Calculated properties

[r2SCAN+rVV10] polar orthorhombic (Pca21) Hf0.5Zr0.5O2 with Ga on 6.25% of the cation sites and compensating vacancies on 1.56% of the O sites, (111) film at +2% biaxial strain, one quasi-random Hf15Zr15Ga2O63 cell: effective CN of O = 3.3, d_mean(O), bond length = 2.128 Å
[r2SCAN+rVV10] antipolar orthorhombic Hf0.5Zr0.5O2 (Pbca) with 6.25% of the cations replaced by Sc and 3.12% of the anions by F, zero stress, one Hf15Zr15Sc2O62F2 special quasirandom structure (SQS): effective CN of O = 3.5, d_mean(O), bond length = 2.137 Å, effective CN of F = 2.9, d_mean(F), bond length = 2.211 Å
[r2SCAN+rVV10] polar o-ZrO2 co-doped on the cation sublattice with Sr (3.12%) and Ta (6.25%), zero stress, one Zr29Ta2SrO64 special quasirandom structure (SQS): effective CN of O = 3.3, d_mean(O), bond length = 2.138 Å
[r2SCAN+rVV10] Mg-doped, O-deficient tetragonal Hf0.5Zr0.5O2 (P42/nmc) with Mg on 3.12% of cation sites and compensating vacancies on 1.56% of O sites, 0% biaxial strain relative to the polar phase's (001) plane, lowest-energy orientation for this phase, one Zr16Hf15MgO63 SQS cell: effective CN of O = 3.2, d_mean(O), bond length = 2.136 Å
[r2SCAN+rVV10] non-polar Pbcn phase of Hf0.5Zr0.5O2 with 18.8% of the cations replaced by Ti, zero stress, one Hf13Zr13Ti6O64 special quasirandom structure (SQS): effective CN of O = 2.8, d_mean(O), bond length = 2.054 Å
[r2SCAN+rVV10] polar orthorhombic Hf0.5Zr0.5O2 (space group 29) with cation-site Y at 6.25% and compensating O vacancies on 1.56% of the O sublattice, (001) film, +1% epitaxial strain, one Hf15Zr15Y2O63 SQS supercell: effective CN of O = 3.4, d_mean(O), bond length = 2.147 Å
[r2SCAN+rVV10] polar orthorhombic (Pca21) ZrO2 with La on 6.25% of the cation sites and Ta on 6.25% of the cation sites, stress-free, one quasi-random Zr28La2Ta2O64 cell: effective CN of O = 3.3, d_mean(O), bond length = 2.144 Å
[r2SCAN+rVV10] Y-doped, O-deficient tetragonal Hf0.5Zr0.5O2 (P42/nmc) with Y on 12.5% of cation sites and compensating vacancies on 3.12% of O sites, zero stress, one Hf14Zr14Y4O62 special quasirandom structure (SQS): effective CN of O = 3.5, d_mean(O), bond length = 2.165 Å
[r2SCAN+rVV10] non-polar Pbcn phase of Hf0.5Zr0.5O2 with 3.12% of the cations replaced by Te, zero stress, one Zr16Hf15TeO64 special quasirandom structure (SQS): effective CN of O = 2.9, d_mean(O), bond length = 2.090 Å
[r2SCAN+rVV10] monoclinic P21/c Hf0.5Zr0.5O2 doped with 25% Ge on the cation sites, zero stress, one Hf12Zr12Ge8O64 special quasirandom structure (SQS) (remark: the monoclinic phase is strongly distorted): effective CN of O = 2.8, d_mean(O), bond length = 2.034 Å
[r2SCAN+rVV10] tetragonal (P42/nmc) HfO2 with Y on 6.25% of the cation sites and Nb on 6.25% of the cation sites, stress-free, one quasi-random Hf28Y2Nb2O64 cell (remark: the tetragonal cell is distorted, and is tetragonal only on average): effective CN of O = 3.2, d_mean(O), bond length = 2.127 Å
[r2SCAN+rVV10] polar o-HfO2 co-doped on the cation sublattice with Ba (6.25%) and Mo (6.25%), zero stress, one Hf28Ba2Mo2O64 special quasirandom structure (SQS): effective CN of O = 3.1, d_mean(O), bond length = 2.111 Å
[r2SCAN+rVV10] Al-doped, O-deficient tetragonal Hf0.5Zr0.5O2 (P42/nmc) with Al on 12.5% of cation sites and compensating vacancies on 3.12% of O sites, -2% biaxial strain relative to the polar phase's (001) plane, lowest-energy orientation for this phase, one Hf14Zr14Al4O62 SQS cell (remark: the tetragonal cell is distorted, and is tetragonal only on average): effective CN of O = 3.1, d_mean(O), bond length = 2.078 Å
[r2SCAN+rVV10] tetragonal P42/nmc HfO2 with In and Ta substituting 6.25% and 6.25% of the cations, respectively, zero stress, one Hf28In2Ta2O64 special quasirandom structure (SQS): effective CN of O = 3.2, d_mean(O), bond length = 2.121 Å
[r2SCAN+rVV10] polar o-Hf0.5Zr0.5O2 with 9.38% of the cations replaced by Ge, zero stress, one Zr15Hf14Ge3O64 special quasirandom structure (SQS): effective CN of O = 3.1, d_mean(O), bond length = 2.096 Å
[r2SCAN+rVV10] Hf0.5Zr0.5O2 with the monoclinic P21/c structure, Gd acceptors on 12.5% of the cation sublattice, O-site vacancies (3.12%) providing charge compensation, -2% biaxial strain relative to the polar phase's (001) plane, lowest-energy orientation for this phase, one Hf14Zr14Gd4O62 SQS cell: effective CN of O = 3.3, d_mean(O), bond length = 2.122 Å